DFT results

r2SCAN+rVV10 run on full-Heusler Na₂SbTl finished: shortest Na–Sb bond length = 3.24 Å, shortest Na–Tl bond length = 3.24 Å
r2SCAN run on LaPt₂Sr in P4/mmm finished: shortest La–Pt bond length = 3.07 Å, shortest Sr–Pt bond length = 3.30 Å
r2SCAN run on CuFeHf₄P₂ in Pm finished: shortest Cu–P bond length = 2.31 Å, shortest Fe–P bond length = 2.35 Å, shortest Hf–Fe bond length = 2.62 Å, shortest Hf–P bond length = 2.65 Å
r2SCAN+rVV10 run on C14H18ClCuN4S2 in P-1 finished: shortest H–Cl bond length = 2.25 Å
r2SCAN run on VFeCoRu in Pmmm finished: shortest Fe–Co bond length = 2.50 Å, shortest V–Ru bond length = 2.50 Å
r2SCAN+rVV10 run on AcSe₂Tl in R3̄m finished: shortest Ac–Se bond length = 3.11 Å, shortest Tl–Se bond length = 3.36 Å
r2SCAN run on FeGaRh₄Zn₂ in P4/mmm finished: shortest Rh–Ga bond length = 2.58 Å, shortest Rh–Zn bond length = 2.58 Å, shortest Fe–Rh bond length = 2.59 Å
r2SCAN+rVV10 run on Br₆MgRbY in P3̄1c finished: shortest Mg–Br bond length = 2.68 Å, shortest Y–Br bond length = 2.79 Å, shortest Rb–Br bond length = 3.37 Å
r2SCAN run on Al₇Mg₃Pd₂ in R3̄m finished: shortest Pd–Al bond length = 2.57 Å, nearest-neighbour spacing d(Al–Al) = 2.65 Å, shortest Mg–Pd bond length = 3.09 Å, shortest Mg–Al bond length = 3.12 Å
r2SCAN run on CoFeRh₄ in P4/mmm finished: shortest Co–Rh bond length = 2.57 Å, shortest Fe–Rh bond length = 2.58 Å
r2SCAN run on AlFe₄Ge in Pmc2₁ finished: shortest Fe–Al bond length = 2.42 Å, shortest Fe–Ge bond length = 2.44 Å, nearest-neighbour spacing d(Fe–Fe) = 2.48 Å
r2SCAN run on LaMgP₂Pt₂ in P3̄m1 finished: shortest Pt–P bond length = 2.38 Å, shortest Mg–Pt bond length = 2.89 Å, shortest La–P bond length = 3.10 Å
r2SCAN run on C14 Cr₂Ti in P6₃/mmc finished: nearest-neighbour spacing d(Cr–Cr) = 2.38 Å, shortest Ti–Cr bond length = 2.78 Å
r2SCAN+rVV10 run on Cl₇SeZr₃ in P3m1 finished: shortest Zr–Cl bond length = 2.53 Å, shortest Zr–Se bond length = 2.62 Å
r2SCAN run on Ag₅Ba in F4̄3m finished: nearest-neighbour spacing d(Ag–Ag) = 2.83 Å, shortest Ba–Ag bond length = 3.35 Å
r2SCAN run on Co₂Ge₄Tb₃ in C2/m finished: shortest Co–Ge bond length = 2.35 Å, shortest Tb–Co bond length = 2.91 Å, shortest Tb–Ge bond length = 2.97 Å